Compound & System & Functional & Remark & Result \\
\hline
Si(100)-(2×1):H with one H per dimer atom & reaction Si-H* + Hf(MeCp)2Me(OMe) → Si-Hf(MeCp)2(OMe)* + CH4 (Hf(MeCp)2Me(OMe) = methoxo(methyl)bis(methylcyclopentadienyl)hafnium), slab cell with a surface area of 1.18 nm² & r²SCAN+rVV10 & not checked against measurements & reaction energy (from the separated reactants to the separated products) -1.05 eV \\
the reaction Ru(cymene)(tmm)* + O* → Ru(tmm)* + cyclo[C(CH(CH3)2)CH(O)CHC(CH3)CHCH]* on Ru(0001) & cymene: p-cymene, tmm: trimethylenemethane & RPBE//rev-vdW-DF2 & this method puts whole depositions too far uphill & reaction energy (each species adsorbed separately) -0.69 eV \\
amorphous SiO2 with 4.1 OH per nm² & reaction [C5H13O2Si]* + Ru(tmm)(CO)3 → [C5H13O2Si]Ru(tmm)(CO)2* + CO (Ru(tmm)(CO)3 = tricarbonyl(trimethylenemethane)ruthenium) at a full inhibitor layer of trimethoxy(propyl)silane (bound by Si(nPr)(OMe)3 + H* → SiC5H13O2* + CH4O; 2.8 per nm²), 1.45 nm² cell & ωB97M-V//r²SCAN+rVV10 & not checked against measurements; one patch of a glass that a learned potential made; the slab has a lower form & reaction energy (from the separated reactants to the adsorbed products) 0.78 eV \\
CH$_{3}$O* → HCHO* + H* on Rh(111) & - & RPBE//rev-vdW-DF2 & not checked against measurements & reaction energy (each species adsorbed separately) -0.02 eV \\
CO* → C* + O* on Mo(110) & - & rev-vdW-DF2 & not checked against measurements & reaction energy (each species adsorbed separately) -1.73 eV \\
CH$_{3}$CH(CH$_{3}$)OH* → CH$_{3}$CH(CH$_{3}$)O* + H* on W(110) & - & r²SCAN+rVV10//rev-vdW-DF2 & not checked against measurements & reaction energy (each species adsorbed separately) -1.74 eV \\
CH$_{2}$CH$_{2}$OH* → CH$_{2}$CHOH* + H* on Ir(111) & - & r²SCAN+rVV10//rev-vdW-DF2 & not checked against measurements & reaction energy (each species adsorbed separately) -0.28 eV \\
bare (0001) face of cobalt & reaction MoCp2H2 → MoH(C5H5)2* + H* (MoCp2H2 = bis(cyclopentadienyl)dihydridomolybdenum), slab cell with a surface area of 0.84 nm² & RPBE//r²SCAN+rVV10 & not checked against measurements & reaction energy (from the separated reactants to the adsorbed products, with the surface annealed) 0.38 eV \\
CH$_{3}$I* → CH$_{3}$* + I* on Cu(111) & - & rev-vdW-DF2 & not checked against measurements & reaction energy (each species adsorbed separately) -0.98 eV \\
amorphous HfO2 with 6.7 OH per nm² & reaction O-H* + AlMe2(OiPr) → O-AlMe2* + iPrOH (AlMe2(OiPr) = isopropoxodimethylaluminium), 1.19 nm² cell & r²SCAN+rVV10 & not checked against measurements; one patch of a glass that a learned potential made & reaction energy (from the separated reactants to the adsorbed products) -2.29 eV; reaction energy (from the separated reactants to the separated products) -1.69 eV; desorption energy of the gaseous product 0.60 eV \\
Y$_{2}$Si$_{2}$O$_{7}$ with an amorphous structure & reaction Si-O + H2O → Si-OH + H-O of one molecule with one Si-O bond, at a 1.62 Å scissile bond chosen as representative, where the attacked silicon has 4 O ligands and the leaving oxygen binds 1 Si and 2 Y at 96° and 122° to the bond & rev-vdW-DF2 on r²SCAN+rVV10 geometries & the same calculation in r2SCAN+rVV10 missed its lab check on reaction energies; a learned potential made the glass; other bonds change too; the search is unsure in glasses with a metal; the molecule splits at another bond first; the attacked bond doesn't fully break & reaction energy (from the free gas and the empty glass, negative if favourable) 1.15 eV \\
the reaction AlBrI2* → AlBrI* + I* on Al-terminated Al3Ti(110) & - & optB88-vdW//rev-vdW-DF2 & this method puts whole depositions too far uphill & reaction energy (each species adsorbed separately) -0.02 eV \\
hydrogenated silicon-rich silicon nitride (SRN, a-SiN:H, H atomic fraction 13%) represented by Si$_{52}$N$_{56}$H$_{16}$ & reaction Si-Si + HF → Si-F + H-Si of one molecule with one Si-Si bond, at one 2.56 Å bond picked for a low transition state, with the attacked Si bonded to 1 H, 2 N and 1 Si, and the leaving Si to 1 N and 3 Si at angles of 89°, 118° and 126° to the bond & r²SCAN+rVV10 & this method missed its lab check on reaction energies; the glass is a bond-switching model & reaction energy (from the free gas and the empty glass, negative if favourable) -1.09 eV \\